Calculated properties

[r²SCAN+rVV10//rev-vdW-DF2] the reaction CHCCHCHO* + O* → CHCCHCO* + OH* on Rh(100) (remark: the same calculation in rev-vdW-DF2 missed its lab check): activation barrier from the separately adsorbed reactants = 1.56 eV
[RPBE//rev-vdW-DF2] the reaction Hf(NH)Br4* + H* → Hf(NH)Br3* + HBr* on Hf/N-terminated HfN(100) (remark: a much lower path may exist; the path's real top is probably higher; only an estimate, as no saddle converged; a reactant or product has no intact minimum): activation barrier from the separately adsorbed reactants = 2.38 eV